First-principles data

monoclinic PtAu3Sn4 (P2/m, no. 10) by rVV10 -> average DOS within approximately ±0.2 eV of the Fermi level 0.345 states/eV per atom
ZrSi4C3Ge2 (P3m1) by SCAN (remark: doubtful) -> average DOS within approximately ±0.2 eV of the Fermi level 0.254 states/eV per atom
tetragonal CuAg2BN2 (I4/mmm, no. 139) by LDA -> average DOS within approximately ±0.2 eV of the Fermi level 0.410 states/eV per atom
L10 AuAg, +3% uniaxial strain along [100], other dimensions held by PBE+D3(BJ) -> average DOS within approximately ±0.2 eV of the Fermi level 0.266 states/eV per atom, average electron speed at the Fermi level 12.71 10⁵ m/s, E(ε) − E(0) 7.918 meV atom⁻¹, uniaxial tensile stress (negative in compression) 4.787 GPa
trigonal GaAlNAs (P3m1, no. 156), +2% biaxial strain in the (0001) plane, other dimensions held by PBEsol -> average DOS within approximately ±0.2 eV of the Fermi level 0.136 states/eV per atom, E(ε) − E(0) 8.303 meV atom⁻¹, mean in-plane normal stress in the tension-positive convention 3.814 GPa, average electron speed at the Fermi level 3.765 10⁵ m/s
trigonal Hg3Se2Te (P-3m1, no. 164) by PBE (remark: doubtful) -> average DOS within approximately ±0.2 eV of the Fermi level 0.482 states/eV per atom
Li2CuIn (Fm-3m) by PBEsol+D3(BJ) -> average DOS within approximately ±0.2 eV of the Fermi level 0.279 states/eV per atom, average electron speed at the Fermi level 10.93 10⁵ m/s
C15 LaIr2, +1.2% uniaxial strain along [110] by PBE (remark: doubtful) -> average DOS within approximately ±0.2 eV of the Fermi level 0.561 states/eV per atom